- Ru5Pt2Si2Ge2 (#156): r2SCAN volume per atom 15 A^3/atom
- In2GaAlP4 (#160): LDA calculated min. direct gap 0.790 eV
- SnGe (P63mc): LDA speed of sound (longitudinal, polycrystalline) 4.262 km s⁻¹, S-wave velocity of the polycrystalline material 2.529 km s⁻¹, θ_D^el 277.2 K
- URuB4 (Cmmm), +1% uniaxial strain along [001]: MS-B86bl calculated band gap 0.0 eV